DFT results

compound; space group; theory; result
O4SbSc; P2_1/c; r²SCAN; avg. distance from Sb to its 6 NNs 1.989 angstrom
BiSb3Se2Te4; Pm; HSE06+D3; "avg. distance from Sb to its 6 NNs 2.988 angstrom; avg. distance from Bi to its 6 NNs 3.033 angstrom"
BiSbSeTe2; P2/m; HSE06+D3; "avg. distance from Sb to its 6 NNs 2.997 angstrom; avg. distance from Bi to its 6 NNs 3.040 angstrom"
Pb3Pt6SbZn2; Pm; r²SCAN; "avg. distance from Sb to its 6 NNs 2.713 angstrom; avg. distance from Pb to its 6 NNs 2.821 angstrom"
GeSbTe3; P2_1/m; r2SCAN+rVV10; avg. distance from Sb to its 6 NNs 3.037 angstrom
Sc3Sb2Te; C2/c; r²SCAN; avg. distance from Sb to its 6 NNs 2.926 angstrom
Bi2Sb4Se9; P-1; HSE06+D3; avg. distance from Sb to its 6 NNs 2.884 angstrom
O6Sb2W; C2/m; PBEsol; avg. distance from Sb to its 6 NNs 2.368 angstrom
As5Sb3Sc10Se2; Pm; r²SCAN; "avg. distance from Sb to its 6 NNs 2.859 angstrom; avg. distance from As to its 6 NNs 2.763 angstrom"
Bi2InSSbTe5; Pm; r2SCAN+D3(BJ); "avg. distance from Sb to its 6 NNs 3.078 angstrom; avg. distance from In to its 6 NNs 2.929 angstrom"
Au3BiInSb; Amm2; r²SCAN; avg. distance from Sb to its 6 NNs 2.927 angstrom
Ge2PSbTe6; Pm; r2SCAN+rVV10; "avg. distance from Sb to its 6 NNs 3.009 angstrom; avg. distance from P to its 6 NNs 2.830 angstrom"